Computed values

DFT (r2SCAN) predicts that AsGaO₂S (space group P4mm) has an enthalpy of formation of -1.05 eV per atom.